Computed values

Formula & Symmetry & Functional & C44 [GPa] & Voigt-Reuss-Hill Poisson ratio ν_VRH & vL (polycrystal) [km s⁻¹] & Polycrystalline transverse sound velocity [km s⁻¹] & Debye temperature from elastic constants [K] \\
\hline
TiSi4TaC6 & #156 & PET-OMAD-S (machine-learned potential) & 57.20 & 0.288 & 8.061 & 4.397 & 648.5 \\